Simulation summary

We ran HSE06 on C_Si near the nitrided SiO2/4H-SiC(11-20) heterointerface (site coordinated to 4 C in the 4H-SiC layer, at a distance of 3.7 Å from interface 1) (remark: one site in one model) and found that its net spin moment (charge state -2) is 0.00 μB, its length of the C atom's shortest bond, to C (charge state -2) is 1.584 Å and its intrinsic atomic orbital (IAO) charge of the C atom (charge state -2) is -0.26 e.